First-principles data

We ran HSE06 on BiO6SbSc2 (space group R3) and found that its calculated Eg (direct) is 4.479 eV.
We ran LDA on AgBi2Ca (space group P4/nmm) and found that its stiffness matrix element C33 is 78.06 GPa, its stiffness matrix element C44 is 16.77 GPa, its Poisson's ratio (Hill) is 0.334, its longitudinal acoustic velocity (polycrystalline average) is 3.056 km/s, its vt (polycrystal) is 1.526 km/s and its Debye temperature derived from elastic moduli is 173.2 K.
When C13H6F4O4Te (space group P2_12_12_1) is calculated with DD-RSH-CAM, the calculated Eg (direct) is 4.661 eV.
When B2 AlRh (-0.75% biaxial strain in the (001) plane) is calculated with LAK, the atomic volume is 13.5 Å³/atom.
We ran rVV10 on ReS2Se2V (space group P-6m2) (on the lattice of ZrVS2Se2) and found that its electronic density of states near the Fermi level (within about 0.2 eV) is 0.644 states/eV per atom, its spin polarisation of the electronic states near the Fermi level is 11.21 % and its largest local magnetic moment (spin contribution) is 1.248 μB.
We ran v2-sregTM on Pt8Sn (space group I4/mmm) (+1.6% biaxial strain in the (110) plane) and found that its electronic density of states near the Fermi level (within about 0.2 eV) is 1.011 states/eV per atom.
We ran PBE+U on Ba3Cr5O15Sr3 (space group P1) and found that its atomic volume is 14.7 Å³/atom.
We ran rSCAN on S5SeZn6 (space group R3m) and found that its calculated Eg (direct) is 2.141 eV.
When a two-dimensional (2D) nanosheet of S2Se2SnZr is calculated with HSEsol (remark: doubtful), the E_vac − EF is 6.29 eV.
We ran r2SCAN on LiO6RuY2 (space group P2_1/c) and found that its total magnetic moment per atom is 0.30 μ_B/atom.
When Al3CoHf2 (space group Cmmm) is calculated with PBEsol, the density is 8.502 g/cm^3, the nearest-neighbor distance averaged over all atoms is 2.700 Å, the unit cell dimension a is 3.817 Å, the b lattice parameter is 12.09 Å, the unit-cell parameter c is 4.206 Å and the ⟨d⟩ from the Hf site to its 12 NNs is 2.872 Å.
When CuFOSr (space group P4/nmm) is calculated with r2SCAN+D3(BJ) (remark: doubtful: the gap is so narrow that the bands may be inverted), the electron band mass is 0.45 m₀.
We ran r2SCAN+D3(BJ) on Br3OV (space group Aem2) and found that its ΔHf is -1.43 eV atom⁻¹.
We ran Stillinger-Weber (force field) on Cd6S2SeTe3 (space group Cm) (-2% biaxial strain in the (001) plane) and found that its strain energy per atom is 6.338 meV/atom and its mean biaxial stress (tension positive) is -1.719 GPa.
When MgZrPd2 (space group I4mm) is calculated with MACE-MPA-0 (machine-learned potential), the modulus of rigidity (Hill average) is 25.94 GPa, the Hill-averaged Young's modulus is 71.06 GPa, the Γ-point frequency of the computational cell's topmost phonon branch is 247.4 cm-1, the relative energy E_rel (reference: P4/mmm ordering) is 10.10 meV/atom, the Poisson's ratio (Hill) is 0.370 and the longitudinal acoustic velocity (polycrystalline average) is 4.046 km/s.
We ran r2SCAN+D3(BJ) on C16H11N3 (space group P-1) (at 3 GPa) and found that its mh* (harmonic average over directions) is 1.612 m₀.
We ran LAK on LaCrO3 (space group Pnma) (remark: not the ground state) and found that its total magnetic moment per atom is 0.60 μ_B/atom.
We ran MACE-MPA-0 (machine-learned potential) on GeSe2Te3Y6 (space group C2/m) and found that its incompressibility is 60 GPa.
We ran HSEsol on AlAu2Zr (space group P6_3/mmc) (-2.4% biaxial strain in the (0001) plane) and found that its calculated Eg is 0.00 eV.
When Nb6CuAsP (space group P-6) is calculated with r2SCAN+SOC, the calculated Eg is 0.00 eV.
When CoLiSiZr (space group P-43m) is calculated with HSE03, the largest local magnetic moment (spin contribution) is 1.588 μB.
We ran HSE06 on Al3As4In2P (space group Imm2) (+3% biaxial strain in the (001) plane, other dimensions held) and found that its calculated Eg (direct) is 1.554 eV.
We ran rVV10 on Co2Pd3RuSi3 (space group Amm2) and found that its electronic density of states near the Fermi level (within about 0.2 eV) is 0.799 states/eV per atom, its spin polarisation of the electronic states near the Fermi level is -38.92 % and its largest local magnetic moment (spin contribution) is 0.906 μB.
We ran r2SCAN on AlCa5Cd4 (space group P4/mmm) and found that its density is 4.101 g/cm^3, its nearest-neighbor distance averaged over all atoms is 3.278 Å, its unit cell dimension a is 3.804 Å, its unit-cell parameter c is 18.95 Å and its avg. 1NN shell distance (Cd site) is 3.439 Å.